Calculated properties

* O segregated at the Σ7 (321)[-111] symmetric tilt grain boundary in fcc Ir, interstitial site of lowest energy, 1 impurity atom per 0.83 nm²: r²SCAN (remark: this method missed its lab check) segregation energy ΔE_seg from a bulk Ir substitutional site (negative if bound) -0.92 eV